DFT results

compound & symmetry & case & theory & remark & result \\
\hline
formation of H2O and GeH2Cl(GeH3) from HCl and GeH2(OH)(GeH3) in aqueous solution & - & undissociated species, c = 1 mol/L, pure H2O as implicit solvent only & r2SCAN-D4/SMD//B3LYP-D4 & checked against only a few measurements & ΔG_rxn at 25 °C -51.5 kJ mol⁻¹ \\
beta-Si3N4 & - & osmium atom occupying a silicon lattice site (OsSi), μ_tot(q = -4) = 2 μB, μ_tot(q = -5) = 1 μB, q = -5 in a metastable atomic configuration & HISS & one charge is never the lowest (negative U); the spin is unsure; an unsure charge correction; this method missed its lab check & (4-/5-) CTL above the VBM 5.90 eV; (4-/5-) CTL below the CBM 0.73 eV \\
Q³ α-cristobalite SiO2(101) surface (4.9 SiOH nm⁻²) & - & band of the O-H stretch of weakly hydrogen-bonded OH bonded to Si (one mode per cell) at the reacting site after the step O-H* + HfCp(NMe2)3 → O-Hf(C5H5)(NMe2)2* + HNMe2, in-plane cell area of 1.6 nm² & r2SCAN+rVV10 & not checked against measurements; the product may have lower forms & out-of-plane IR intensity per cell 0.2 km/mol \\
bixbyite In2O3 & Ia-3 & Sn on In's site, S6-symmetric In site, charge +1, no free-carrier scattering, 1e20 defects/cm³ & HSE06 (partly with r2SCAN force constants) + T-matrix and Boltzmann transport & the same calculation in r2SCAN missed its lab check on dopants that give free carriers; the defect's scattering is probably a little low & mean phonon relaxation rate due to defect scattering at 0.5 THz 0.0016 ns⁻¹; mean phonon relaxation rate due to defect scattering at 1 THz 0.024 ns⁻¹; mean phonon relaxation rate due to defect scattering at 1.5 THz 0.13 ns⁻¹; mean phonon relaxation rate due to defect scattering at 2 THz 0.43 ns⁻¹; mean phonon relaxation rate due to defect scattering at 3 THz 4.5 ns⁻¹; mean phonon relaxation rate due to defect scattering at 4 THz 14 ns⁻¹ \\
a-InGaZnO4 & - & In atom (bonded to 5 O and 1 H; to 6 O without the defect; 2.31 Å from the defect) at an O vacancy holding one H (charge -1; as H on metal; the missing O was bonded to 1 In, 2 Ga and 1 Zn; nearest metals Ga at 1.8 Å, Ga at 2.1 Å, In at 2.3 Å, Zn at 2.4 Å and In at 3.7 Å) & LAK on r2SCAN geometries & such values missed their lab check, which had only other elements; a learned potential made the glass; metals trap two of the electrons, and in HSE06 such forms are almost never as stable as charge +1 & C_Q(¹¹⁵In) 245 MHz \\
SiC & F-43m & Ga on Si's site at the antiphase boundary on (110), after sliding sideways from the ideal structure, charge -1 & HSE06 on r2SCAN geometries & not checked against measurements; the reference site may not be converged & segregation energy at the site closest to the fault plane (negative = bound) 0.164 eV; E_seg at the most stable site near the fault, negative for binding -0.081 eV \\
YAl3N4 & Cm & Cu on Y's site, an ordered alloy & HSE06 & not converged with the cell's size; less sure for a partly filled d or f shell; the host's gap may be too narrow; this method missed its lab check & (4+/2+) CTL above the VBM 0.73 eV; (4+/2+) CTL below the CBM 3.01 eV \\
V_O in TaN(001)/a-Al2O3/TaN(001) with 4.8 additional O/nm² & - & in amorphous Al2O3, 5.7 Å from the outermost electrode layer at interface 2, site with 3 Al nearest neighbours, areal density 8.0×10¹³ cm⁻² & LAK & one site in one model; includes a wider rearrangement of the stack; not checked against measurements & formation energy with the electron reservoir at the electrode Fermi level and O2 molecules as the atomic reservoir 6.77 eV; E_scav(O), this site → interstitial in the electrode interior (negative = exothermic) 5.31 eV; energy to move O from this site to the nearer interface (negative if favorable) 3.64 eV \\